Compound  Case  Functional  Remark  Result
isolated neutral Ne–Ba diatomic system  lowest state found, referenced to the free atoms  scalar-relativistic ωB97M-V  not checked against measurements  interaction potential at an internuclear distance of 0.2 Å 9817.5 eV; interaction potential at an internuclear distance of 0.25 Å 6046.1 eV; interaction potential at an internuclear distance of 0.3 Å 4015.2 eV; interaction potential at an internuclear distance of 0.4 Å 1981.5 eV; interaction potential at an internuclear distance of 0.45 Å 1431.4 eV; interaction potential at an internuclear distance of 0.5 Å 1059.1 eV
isolated neutral Li–Al diatomic system  lowest state found, referenced to the free atoms  scalar-relativistic LDA  not checked against measurements  interaction potential at an internuclear distance of 0.25 Å 639.8 eV; interaction potential at an internuclear distance of 0.3 Å 455.2 eV; interaction potential at an internuclear distance of 0.35 Å 339.8 eV; interaction potential at an internuclear distance of 0.4 Å 257.4 eV; interaction potential at an internuclear distance of 0.45 Å 195.4 eV; interaction potential at an internuclear distance of 0.5 Å 148.6 eV
isolated neutral Fe–Rb diatomic system  lowest state found, referenced to the free atoms  scalar-relativistic PBE0  not checked against measurements  interaction potential at an internuclear distance of 0.6 Å 883.4 eV; interaction potential at an internuclear distance of 0.7 Å 519.5 eV; interaction potential at an internuclear distance of 0.8 Å 303.3 eV; interaction potential at an internuclear distance of 0.9 Å 179.6 eV; interaction potential at an internuclear distance of 1 Å 111.4 eV; interaction potential at an internuclear distance of 1.1 Å 70.36 eV
isolated neutral B–Cu diatomic system  lowest state found, referenced to the free atoms  scalar-relativistic PBE0  not checked against measurements  interaction potential at an internuclear distance of 0.8 Å 52.95 eV; interaction potential at an internuclear distance of 0.9 Å 31.33 eV; interaction potential at an internuclear distance of 1 Å 18.81 eV; interaction potential at an internuclear distance of 1.1 Å 11.09 eV; interaction potential at an internuclear distance of 1.2 Å 6.136 eV; interaction potential at an internuclear distance of 1.3 Å 2.909 eV